Computed values

## zinc blende ZnO
DFT-PBEsol results
shear modulus (VRH average): 38.87 GPa
Young's modulus (Voigt–Reuss–Hill average): 107.0 GPa
elastic stiffness c11: 169.6 GPa
elastic stiffness c12: 132.7 GPa
elastic stiffness c44: 63.66 GPa
highest zone-center phonon frequency of the computed cell: 529.1 cm⁻¹
measured: ZnO (wurtzite, P63mc): shear modulus 46 GPa (single crystal, average computed from measured stiffnesses), Young's modulus 124 GPa